Calculations on FeSbS4 (No. 65) with DFT (LDA) (remark: doubtful: it includes the strain energy of another functional's geometry) yield an E_form of -0.19 eV per atom.

Calculations on Sr2YV3O8 (No. 123) with PBE+U yield an E_form of -2.95 eV per atom.

With AM05, we obtain for PtRh2Ni3Al6 (No. 25) an E_form of -0.84 eV per atom.

Calculations on Al2SeS (R3m) with r2SCAN+D3(BJ) yield an E_form of -0.92 eV per atom.